Computed values

Q: What does r²SCAN+rVV10 give for Rb5YBi4Te2Se8 (No. 166)?
A: The V/N is 32.7 Å³ per atom.

Q: What does r²SCAN+rVV10 give for InSb3S6 (No. 36)?
A: The formation enthalpy is -0.33 eV per atom.

Q: What does HSEsol give for Cu16Zn8Sn7TaPTe7Se24 (No. 8)?
A: The formation enthalpy is -0.46 eV per atom.

Q: What does DFT-r2SCAN give for LiCu3Ti2O6 (No. 12)?
A: The magnetic moment per atom is 0.00 μB per atom.

Q: What does DFT-HSE06 give for LiBaAgSnS4 (No. 82)?
A: The computed bandgap energy is 2.44 eV.

Q: What does DFT-r2SCAN give for TiSiO4 (titanium orthosilicate) (No. 62)?
A: The formation enthalpy is -3.08 eV per atom.

Task: estimate the DFT-PBEsol result for Hf2V2C3As (No. 194).
Answer: magnetic moment per atom 0.00 μB per atom

Task: estimate the r²SCAN+rVV10 result for MnPtBi (No. 216).
Answer: magnetic moment per atom 1.42 μB per atom

Q: What does DFT-r2SCAN give for Hf3Sn2CN (No. 11)?
A: The formation enthalpy is -0.93 eV per atom.

Q: What does DFT-r2SCAN give for KCaF3 (potassium calcium fluoride) (No. 62)?
A: The shear modulus of elasticity is 24 GPa and the elastic modulus is 63 GPa.

Task: estimate the DFT-r2SCAN result for Bi2Ni2Co6Sn11Te11 (No. 2).
Answer: V/N 24.3 Å³ per atom

Task: estimate the DFT-r2SCAN result for H(i) in TaNiB2 (No. 63).
Answer: interstitial hydrogen binding energy -1.17 eV, ΔV on adding one H atom 2.3 Å^3 and change in the cell's net magnetic moment due to a single hydrogen interstitial 0.07 μ_B